- TiCrH3 in P4/nmm: r2SCAN density 4.45 g/cm³, cohesive energy 3.33 eV/atom, states at Fermi level 0.243 per eV per atom
- platinum digermanide in Fm-3m, cubic: r2SCAN, from the optical spectrum plasma energy of the free electrons 6.23 eV